Simulation summary

[DFT (r2SCAN)] an N vacancy near the interface of Si3N4 on the polar faces of Al0.25Ga0.75N, 3.7 Å into the amorphous Si3N4 from interface 2, the N face, (000-1), of Al0.25Ga0.75N against Si3N4, at a site bonded to 3 Si (remark: one site in one model; includes a wider rearrangement of the stack; the carrier is trapped on other atoms nearby; the defect moves or rebonds away from this site; not converged with the cell's size; the same calculation in HSE06 missed its lab check): thermodynamic charge transition level ε(+3/0) referenced to the Al0.25Ga0.75N valence band maximum = 1.06 eV
[hybrid DFT (HSE06)] Ga2Al≡N• dangling-bond center near the Al2O3/Al0.25Ga0.75N(0001) interface, 1.3 Å deep in Al0.25Ga0.75N, interface 2, N-face (000-1) Al0.25Ga0.75N/Al2O3 (remark: one site in one model; this method failed its lab check on Si and SiC): thermodynamic charge transition level ε(0/-1) referenced to the Al0.25Ga0.75N valence band maximum = 1.56 eV